Computed values

Compound & Method & Unrelaxed work of separation W_sep [J m⁻²] & Interfacial spacing [Å] & Contact work function [eV] & ΔE_vac on adding the sheet [eV] \\
\hline
monolayer WS2 on IrO2(110) & r²SCAN+rVV10 & 0.577 & 2.15 & 6.01 & -0.663 \\